## Zn2HgCdS4 [#8]
DFT (r2SCAN) results
min. Hg–1NN distance: 2.515 Å
longest Hg bond length in the first coordination shell: 2.545 Å

## HgZnS2 [Cm]
DFT (r2SCAN) results
min. Hg–1NN distance: 2.539 Å
longest Hg bond length in the first coordination shell: 2.574 Å

## Cr2Hg4As3I3 [#6]
DFT (PBEsol) results
min. Hg–1NN distance: 2.511 Å
longest Hg bond length in the first coordination shell: 3.326 Å

## Hg2Cd2SeTe3 [#8]
DFT (PBE) results
min. Hg–1NN distance: 2.769 Å
longest Hg bond length in the first coordination shell: 2.861 Å

## ordered Hg0.375Zn0.625S [#6]
DFT-LDA results
min. Hg–1NN distance: 2.487 Å
longest Hg bond length in the first coordination shell: 2.510 Å